Calculated properties

Crystal; Symmetry; Case; Functional; Result
GdV0.125Al0.875O3; Pnma; random alloy; r²SCAN+U; "mean nearest-neighbour V–O distance 1.99 Å; mean nearest-neighbour Al–O distance 1.91 Å"
InAlO₃; R3̄c; substitutionally disordered alloy; r²SCAN; "mean nearest-neighbour In–O distance 2.17 Å; mean nearest-neighbour Al–O distance 1.97 Å"